First-principles data

NHNH/Mo(321) was studied in RPBE//rev-vdW-DF2 (remark: the same calculation in rev-vdW-DF2 missed its lab check), where its adsorption energy (negative if bound) equals -2.68 eV and its formation energy (against NH3(g) and H2(g)) equals 0.58 eV. the gas-phase dissociation SnMe3(CF3) → SnMe3 + CF3 was studied in PBE0-D3(BJ)//ωB97X-D3(BJ) (remark: not checked against measurements), where its bond dissociation energy at 0 K equals 2.89 eV.